Simulation summary

When the point defect $\mathrm{V_{Ge}}^{×}$ (next to 2 Hf, 3 Pd and 4 Sc) in scandium hafnium palladium germanide (Sc$_{2}$HfPd$_{3}$Ge$_{3}$) (Amm2) (supercell of 36 atoms) is calculated with r²SCAN, the avg. 1NN radial relaxation around the defect (+ outward, − inward) is -0.029 angstrom and the greatest distance moved by any host atom is 0.135 angstrom. We ran r²SCAN+rVV10 on the point defect $\mathrm{V_{Hf}}^{×}$ in HfSeH$_{2}$ (R$\bar{3}$m) (32-site supercell, all Δμ = 0 relative to the elemental phases) and found that its formation enthalpy is 6.42 eV.